At the LDA level, MgPt2Ni [P4/mmm] (spins ferromagnetic) shows a density of states within about 0.4 eV of the Fermi energy of 0.976 states/eV per atom and a max. atomic spin moment m_s of 0.000 μ_B.